Crystal & Space group & System & Functional & Remark & Specific surface energy [J/m²] \\
\hline
NbWO₄ (1 0 0) & #119 & thickness t = 8.0 Å & optB86b-vdW & doubtful: it includes the strain energy of another functional's geometry & 1.65 \\